{"compound": "CoFeTaTi", "space_group": "F-43m", "system": "neutral tantalum on the cobalt site, supercell of 32 atoms", "method": "r²SCAN", "average outward displacement of the defect's nearest neighbors [angstrom]": 0.048, "maximum host-atom displacement [angstrom]": 0.055}